HSE06+D3(BJ) predicts that an Al_In center (site 5 of 5) in trigonal Ga3In5TeSe7 (P3m1, #156) (1 in 15) (remark: doubtful: it includes the strain energy of another functional's geometry) has an energy of substitution of -0.5 eV.